First-principles data

formula; symmetry; functional; E_f [eV atom⁻¹]
Ag2STe2; C2/m; SG4; 0.05
AgBSe2; I-42d; r2SCAN meta-GGA; -0.13
NbRu3Ta2; P4/mmm; PET-MAD-S 1.6 (machine-learned potential); -0.33
AuBaSc; P4/nmm; r²SCAN+D3(BJ)-ATM; -0.56